Simulation summary

With LAK on r2SCAN geometries, we obtain for a Zn atom (bonded to 4 O at 1.89 to 2.09 Å) in amorphous indium gallium zinc oxide with an atomic ratio of In:Ga:Zn = 3:1:2 (melt-quench model no. 1, without defects) (remark: such values missed their lab check; a learned potential made the glass) a zinc-67 quadrupolar coupling C_Q of 29.8 MHz.
Calculations on a Zn atom (bonded to 4 O; 3.71 Å from the defect) at an O vacancy holding one H (charge +1; as H on metal; the missing O was bonded to 4 Zn; nearest metals Zn at 2.1 Å, Zn at 2.3 Å, Zn at 2.4 Å, Zn at 2.6 Å and Zn at 3.3 Å) in amorphous indium gallium zinc oxide with an atomic ratio of In:Ga:Zn = 1:1:4 with r²SCAN (remark: such values missed their lab check; a learned potential made the glass; includes a lasting rearrangement of the glass) yield a zinc-67 quadrupolar coupling C_Q of 16.2 MHz and an asymmetry ηQ of the quadrupole coupling tensor of 0.82.
With HSE06 on r2SCAN geometries, we obtain for a Zn atom (bonded to 5 O at 1.91 to 2.34 Å) in amorphous In-Ga-Zn oxide (In:Ga:Zn = 1:3:6) (defect-free, quenched sample 4) (remark: such values missed their lab check; a learned potential made the glass) a zinc-67 quadrupolar coupling C_Q of -28.9 MHz.
With r²SCAN, we obtain for a Zn atom (bonded to 5 O; to 4 O without the defect; 2.70 Å from the defect) at interstitial H (charge -1; as a hydroxyl; nearest metals Zn at 2.4 Å, Ga at 2.4 Å, Zn at 2.7 Å, In at 3.1 Å and In at 3.3 Å) in amorphous form of InGaZnO4 (remark: such values missed their lab check; a learned potential made the glass; metals trap two of the electrons, and in HSE06 such forms are almost never as stable as charge +1; includes a lasting rearrangement of the glass) a zinc-67 quadrupolar coupling C_Q of -28.9 MHz and an asymmetry ηQ of the quadrupole coupling tensor of 0.70.
Calculations on a Zn atom (bonded to 4 O; 3.62 Å from the defect) at an O vacancy holding one H (charge +1; as H on metal; the missing O was bonded to 1 In, 1 Ga and 2 Zn; nearest metals Ga at 1.8 Å, Zn at 1.9 Å, In at 2.4 Å, Zn at 2.6 Å and Ga at 3.6 Å) in amorphous indium gallium zinc oxide with an atomic ratio of In:Ga:Zn = 1:3:2 with HSE06 on r2SCAN geometries (remark: such values missed their lab check; a learned potential made the glass) yield a zinc-67 quadrupolar coupling C_Q of 17.9 MHz.
Calculations on a Zn atom (bonded to 4 O; 3.43 Å from the defect) at interstitial H (charge -1; as H on metal; nearest metals Zn at 1.6 Å, Zn at 1.8 Å, Zn at 2.3 Å, Zn at 3.1 Å and In at 3.3 Å) in amorphous In-Zn oxide (In:Zn = 1:2) with LAK on r2SCAN geometries (remark: such values missed their lab check; a learned potential made the glass; usually not the lowest form at this charge; includes a lasting rearrangement of the glass) yield a zinc-67 quadrupolar coupling C_Q of 12.4 MHz.
Calculations on a Zn atom (bonded to 4 O; 3.26 Å from the defect) at interstitial H (charge -1; as a hydroxyl; nearest metals Zn at 2.4 Å, Zn at 2.5 Å, In at 2.7 Å, Zn at 2.9 Å and Zn at 3.3 Å) in amorphous In-Ga-Zn oxide (In:Ga:Zn = 5:1:6) with LAK on r2SCAN geometries (remark: such values missed their lab check; a learned potential made the glass; it may ionize in a larger cell; metals trap two of the electrons, and in HSE06 such forms are almost never as stable as charge +1) yield a zinc-67 quadrupolar coupling C_Q of -23.3 MHz.
With r²SCAN, we obtain for a Zn atom (bonded to 3 O; to 4 O without the defect; 2.43 Å from the defect) at an O vacancy (charge +2; the missing O was bonded to 4 Zn; nearest metals Zn at 2.4 Å, Zn at 2.5 Å, Zn at 2.5 Å, Zn at 2.6 Å and Zn at 2.8 Å) in amorphous InZnO_x (In/Zn = 1/3) (remark: such values missed their lab check; a learned potential made the glass) a zinc-67 quadrupolar coupling C_Q of 58.1 MHz and an asymmetry ηQ of the quadrupole coupling tensor of 0.18.
With HSE06 on r2SCAN geometries, we obtain for a Zn atom (bonded to 4 O; 3.07 Å from the defect) at an O vacancy holding two H (charge 0; as two H on metals; the missing O was bonded to 2 In and 2 Zn; nearest metals Zn at 2.1 Å, Zn at 2.2 Å, In at 2.2 Å, In at 2.5 Å and Zn at 3.5 Å) in amorphous indium gallium zinc oxide with an atomic ratio of In:Ga:Zn = 1:1:2 (remark: such values missed their lab check; a learned potential made the glass) a zinc-67 quadrupolar coupling C_Q of 26.8 MHz.
Calculations on a Zn atom (bonded to 3 O; to 4 O without the defect; 2.66 Å from the defect) at an O vacancy (charge +2; the missing O was bonded to 1 In and 3 Zn; nearest metals Zn at 1.8 Å, Zn at 2.7 Å, In at 3.1 Å, Zn at 3.5 Å and Ga at 3.6 Å) in amorphous indium gallium zinc oxide with an atomic ratio of In:Ga:Zn = 2:1:2 with LAK on r2SCAN geometries (remark: such values missed their lab check; a learned potential made the glass; includes a lasting rearrangement of the glass) yield a zinc-67 quadrupolar coupling C_Q of 48.0 MHz.
Calculations on a Zn atom (bonded to 4 O at 1.89 to 2.07 Å) in amorphous indium gallium zinc oxide with an atomic ratio of In:Ga:Zn = 4:2:3 (melt-quench model no. 2, without defects) with r²SCAN (remark: such values missed their lab check; a learned potential made the glass) yield a zinc-67 quadrupolar coupling C_Q of 25.4 MHz and an asymmetry ηQ of the quadrupole coupling tensor of 0.43.
With r2SCAN with semicore states, we obtain for a Zn atom (bonded to 5 O at 1.92 to 2.30 Å) in amorphous GaZnO_x (Ga/Zn = 1/2) (melt-quench model no. 2, without defects) (remark: such values missed their lab check; a learned potential made the glass; the sign means little, as η is near 1) a zinc-67 quadrupolar coupling C_Q of 15.0 MHz.